Computed values

Sr3CaRu2O9 (P21/c), Zr substituting for Sr (site 3 of 3), 1 in 12 by MACE-MPA-0 (machine-learned potential) (remark: not the ground state) -> substitutional energy -1.74 eV
Hf2MoPt (P4/mmm) by optB88-vdW -> density of states within about 0.4 eV of the Fermi energy 0.644 states/eV per atom
Sr4RhAg (C2/c), (110) surface plane, 14.3 Å thick layer by PET-OMAD-S (machine-learned potential) -> γ_surf 0.33 J m⁻²
RuRh7Pt4 (P-3m1), point defect Al_Pt (site 1 of 2), x_Al = 6.25% by r²SCAN -> density of states within about 0.4 eV of the Fermi energy 1.306 states/eV per atom
Ba3SiO5 (I4/mcm), Sc substituting for Ba (10-fold site), 1 in 12 by GGA-PBEsol -> substitutional energy 1.65 eV
CuSn2 (Fm-3m), (311) surface plane, 9.6 Å thick layer by HSE (remark: doubtful: it includes the strain energy of another functional's geometry) -> γ_surf 0.55 J m⁻²
defect chalcopyrite HgGa2S4 (I-4), neutral S interstitial, 35-atom cell by HSE06@PBE -> calculated largest E_g near the Fermi energy 1.920 eV, calculated HOMO-LUMO gap 1.920 eV; vs experiment: undoped HgGa2S4 (I-4): band gap 2.84 eV (300 K, same data interpreted as direct gap, unpolarized, optical measurements)
Ti4RhCo (P4/mmm), neutral point defect V_Rh, calculated in a cell of 24 atoms by GGA-PBEsol (remark: doubtful) -> total magnetic moment per cell 0.751 μB
VRh6Ga (P4/mmm), neutral point defect v_Rh (next to 2 Ga, 8 Rh and 2 V), pure-element reservoirs, 32-atom supercell by LDA (remark: doubtful: it includes the strain energy of another functional's geometry) -> defect formation energy 2.58 eV
Ca2Ru3CoB4 (P-4m2), N substituting for B (next to 4 Ru), 1 in 16 by r²SCAN -> length of lattice vector a 3.864 angstrom, lattice parameter c 9.826 angstrom, average distance from the dopant site to its 4 nearest neighbors 2.070 angstrom, per-atom volume change ΔV/V_0 -1.086 %
Nb2Mo2S7Se (Pm), point defect N_S (site 2 of 7), 1-in-14 replacement by r²SCAN+D3(BJ) -> density of states within about 0.4 eV of the Fermi energy 0.495 states/eV per atom
Ti5Ga3 (I4/mcm), (101) surface plane, 11.1 Å thick layer by r²SCAN (remark: doubtful) -> electron work function 3.96 eV